Computed values

r²SCAN predicts that Sr3Tl2Pb (Cmmm) has an electrons per atom (filled shells, Tl 6s) of 1.7, a band centre from the Fermi level (filled shells, Tl 6s) of -6.49 eV, an electrons per atom (filled shells, Tl 6p) of 2.5, a band centre from the Fermi level (filled shells, Tl 6p) of -1.22 eV, an electrons per atom (filled shells, Pb 6s) of 1.8 and a band centre from the Fermi level (filled shells, Pb 6s) of -8.42 eV.